First-principles data

- hydroxylated α-Al2O3(0001) termination with 15.3 μ-OH/nm², C atom (in a molecule with no bond to the surface; bonded to O and 2 C; one of 2 alike) of intact adsorbed hexafluoroacetylacetone (enol), surface coverage 0.73 nm⁻²: r2SCAN on r2SCAN+rVV10 geometries (remark: at best metastable, as a reacted form is lower) range of the initial-state C 1s shifts over the like atoms (highest less lowest) 0.07 eV